DD-r2SCANH with spin-orbit coupling gives RbNaSiF6 (#131) a theoretical E_gap of 14.16 eV.

HSE06 gives Rb2LaLuO4 (P-3m1) a theoretical E_gap of 5.01 eV.

HSE06 gives LuTeF (#63) a theoretical E_gap of 2.13 eV.

HSEsol gives CaY2Se4 (C2/m) a theoretical E_gap of 2.41 eV.

HSE06 predicts that Na2PdH6 (P-3m1) has a theoretical E_gap of 3.39 eV.

an optimally tuned hybrid predicts that KHSO4 (#14) has a theoretical E_gap of 10.18 eV.

r²SCAN predicts that WNi6Al (#123) has a theoretical E_gap of 0.00 eV.

r2SCAN+U predicts that GaVO3 (#161) has a theoretical E_gap of 1.23 eV.

HSE06 gives LuCd2TaO6 (#14) a theoretical E_gap of 4.06 eV.

HSE06 predicts that Na2HfS3 (#12) has a theoretical E_gap of 2.98 eV.

HSE06 predicts that Cs3As7 (P21) has a theoretical E_gap of 2.12 eV.

HSE06 predicts that GePO2F5 (I212121) has a theoretical E_gap of 6.82 eV.

DD-r2SCANH with spin-orbit coupling gives ZnBe2MoN4 (#7) a theoretical E_gap of 3.40 eV.

r²SCAN gives LuCu3BeS4 (#7) a theoretical E_gap of 1.72 eV.

r2SCAN+rVV10 predicts that NaAg2TaTe4 (#121) has a theoretical E_gap of 1.31 eV.

HSE06 predicts that Li5CSe2 (Immm) has a theoretical E_gap of 3.30 eV.